BaN6 in P2_1/m; hybrid DFT (HSE06); calculated min. direct gap 5.122 eV
GaNa3I4 in I4/mmm, (100) surface plane, 9.6 Å film; HSE12; calculated min. direct gap 3.378 eV
Hg2CdTe3 in Cc, (010) surface plane, 6.9 Å film; DFT-PBEsol; calculated min. direct gap 0.948 eV
Ga3N2P in Imm2, (100) surface, 10.2 Å film; hybrid DFT (HSE06); calculated min. direct gap 2.571 eV
HgCd2S2Te in I-4m2, (100) surface plane, 6.5 Å film; sX-LDA; calculated min. direct gap 1.316 eV
Mg2BaAs2 in I4/mmm; hybrid DFT (HSE06); calculated min. direct gap 1.714 eV
Ta2W2O11 in R-3m, sheet, 2 layers; TM; calculated min. direct gap 3.062 eV
AgLuTe2 in P-42_1m, (100) surface plane, 13.7 Å film; HISS; calculated min. direct gap 1.793 eV
Fr2NaAsBr6 in Fm-3m, (110) surface, 15.6 Å film; HSE12; calculated min. direct gap 3.730 eV
ordered Mg0.5Hg0.5S in Cm, (010) surface plane, 10.3 Å film; DFT-PBEsol; calculated min. direct gap 1.680 eV
Mg3SeTe2 in Cc; DFT (r2SCAN); calculated min. direct gap 2.954 eV
Sn2Pb2SeTe3 in C2/m, (100) surface plane, 14.5 Å film; r2SCAN+rVV10+SOC; calculated min. direct gap 0.669 eV